When intermetallic TiFeGa in I4mm is calculated with rSCAN (remark: doubtful), the D(E) averaged from about 0.2 eV below to about 0.2 eV above E_F is 0.353 states/eV per atom, the mean Fermi speed is 3.003 10⁵ m/s, the DOS spin polarization near E_F is 10.81 % and the maximum local spin moment is 2.063 μB.

When La₂FeScSe₆ (lanthanum iron scandium selenide) in Fm3̄m (external pressure of 3 GPa) is calculated with AM05, the D(E) averaged from about 0.2 eV below to about 0.2 eV above E_F is 0.544 states/eV per atom, the DOS spin polarization near E_F is -82.19 % and the maximum local spin moment is 0.833 μB.

We ran DFT (r2SCAN) on intermetallic TaMnNi₂ in I4/mmm and found that its D(E) averaged from about 0.2 eV below to about 0.2 eV above E_F is 0.634 states/eV per atom, its mean Fermi speed is 4.123 10⁵ m/s, its DOS spin polarization near E_F is -55.09 % and its maximum local spin moment is 3.074 μB.

When Ca₆In₂O (calcium indium oxide) in Fm3̄m (biaxial ε_∥ = +2%, (110) plane) is calculated with DFT (r2SCAN), the D(E) averaged from about 0.2 eV below to about 0.2 eV above E_F is 0.990 states/eV per atom, the E_strained − E_unstrained is 5.250 meV/atom and the ⟨σ_∥⟩ (tension positive) is 1.517 GPa.

When TiRuSi in P-62m is calculated with DFT (r2SCAN), the D(E) averaged from about 0.2 eV below to about 0.2 eV above E_F is 0.570 states/eV per atom.

When Sr2Au3AlSi4 in P-4m2 is calculated with WC, the D(E) averaged from about 0.2 eV below to about 0.2 eV above E_F is 0.289 states/eV per atom.

We ran BLYP on BaCu₂Si (barium copper silicide) in Pmmn (constrained to the BaNi₂Si lattice) and found that its D(E) averaged from about 0.2 eV below to about 0.2 eV above E_F is 0.398 states/eV per atom.

We ran r2SCAN-L on intermetallic Pd₅Ag in C2/m (biaxial ε_∥ = -2%, (001) plane) and found that its D(E) averaged from about 0.2 eV below to about 0.2 eV above E_F is 1.620 states/eV per atom.

When Fe5CoPd3Pt in Pmm2 is calculated with DFT (PBEsol), the D(E) averaged from about 0.2 eV below to about 0.2 eV above E_F is 0.762 states/eV per atom, the DOS spin polarization near E_F is -57.42 % and the maximum local spin moment is 2.970 μB.

We ran hybrid DFT (HSE06) on Ta₂CuCS₂ in P3m1 and found that its D(E) averaged from about 0.2 eV below to about 0.2 eV above E_F is 0.164 states/eV per atom, its shear modulus (VRH average) is 80.09 GPa, its Young's modulus (Voigt–Reuss–Hill average) is 206.5 GPa, its elastic constant C11 is 288.2 GPa, its elastic constant C12 is 87.62 GPa and its elastic constant C13 is 106.2 GPa.

We ran LDA (VWN) on MgTiCdGa in Pmmm (on the lattice of MgTiZnGa) and found that its D(E) averaged from about 0.2 eV below to about 0.2 eV above E_F is 0.439 states/eV per atom and its mean Fermi speed is 4.360 10⁵ m/s.

When intermetallic MnRu₃Al₂ in P4/mmm is calculated with SCAN (remark: not the ground state), the D(E) averaged from about 0.2 eV below to about 0.2 eV above E_F is 0.457 states/eV per atom, the DOS spin polarization near E_F is 19.28 % and the maximum local spin moment is 2.913 μB.

When SiTe₃ in P4/mmm is calculated with revTPSS (remark: doubtful), the D(E) averaged from about 0.2 eV below to about 0.2 eV above E_F is 0.466 states/eV per atom and the mean Fermi speed is 9.777 10⁵ m/s.

When Sb₃Te₄ in R3̄m is calculated with rev-vdW-DF2, the D(E) averaged from about 0.2 eV below to about 0.2 eV above E_F is 0.527 states/eV per atom.

When intermetallic BaLa₂Pt in R3̄m is calculated with vdW-DF-cx, the D(E) averaged from about 0.2 eV below to about 0.2 eV above E_F is 1.110 states/eV per atom and the mean Fermi speed is 2.470 10⁵ m/s.

We ran MS2 on ordered Ta₀.₅Nb₀.₅W₀.₅Mo₀.₅ in F4̄3m (under uniaxial strain of +0.75% in the [001] direction) and found that its D(E) averaged from about 0.2 eV below to about 0.2 eV above E_F is 0.622 states/eV per atom, its mean Fermi speed is 7.577 10⁵ m/s, its E_strained − E_unstrained is 0.740 meV/atom and its applied uniaxial stress (σ > 0 for tension) is 2.035 GPa.